DFT results

Compound, Symmetry, System, Functional, Remark, Formation energy of the most stable exchange antisite pair [eV]
Sr2MnAs2, Ibam, -, r²SCAN, another defect is cheaper, 3.37
HfCoGe, Pnma, -, r²SCAN, -, 2.65
La3PdSb2, Pnma, -, r²SCAN, another defect is cheaper, 1.72
Fe4CoAl2, R-3m, elements: metals, r²SCAN, -, -0.45
Lu2GeTe, R-3m, -, r2SCAN+rVV10, -, 0.77
La2Mn2Si2N, C2/m, -, r²SCAN, -, 2.18
Dy2AuBi4, P-4m2, -, r2SCAN+rVV10, another defect is cheaper, 1.59
HfSnO4, Cmmm, -, r²SCAN, -, 0.23
YIrGe, Pnma, -, r²SCAN, -, 2.48
Zr3Al3N, Fd-3m, elements: metals, r²SCAN, -, 3.02
Y2Mn3RuGe4, P-4m2, -, r²SCAN, -, 0.09
Mn2Pd4AlSn, P4/mmm, elements: metals, r²SCAN, -, 0.05
Sc2Cu17, R-3m, -, r²SCAN, -, 1.08
TlNdSe2, R-3m, -, HSE06, -, 2.12
ZnIn2SnP4, I-42m, -, r²SCAN, -, 0.17
GaSiO3, P43212, elements: metals, r²SCAN, -, 0.06
dicalcium stannate, Pbam, -, HSE06, -, 2.16
CuGa3As2Te2, P-4m2, elements: metals, r2SCANh, -, 0.77
PtGeTe, P213, -, r²SCAN, -, 0.57
Sc2Mn12Si7, P-6, -, r²SCAN, -, 1.58
CuRhTe4, P21/c, elements: metals, r²SCAN, -, 0.41
Ni6ZnGa8, R-3, -, r²SCAN, -, 0.02
o-CsCu5S3, -, -, r2SCAN+rVV10, another defect is cheaper, 3.99
AuAsSe, Pnma, -, r²SCAN, -, 0.87
Y2Ge3, P-1, -, r²SCAN, another defect is cheaper, 2.65
Fe3Pt2, I4/mmm, -, r²SCAN, -, 0.32
AgIn3As2Te2, C2, elements: metals, r2SCAN+rVV10, -, 0.17
AgCu2TaS4, P-42m, -, HSE06, -, 0.28
Fe8Al, I4/mmm, -, r²SCAN, -, -0.45
HfRh, Pm-3m, -, r²SCAN, -, 1.90
ScAsTe, Pnma, elements: metals, r²SCAN, -, 1.88
Mn3Al2Ge, C2/m, elements: metals, r²SCAN, -, 0.05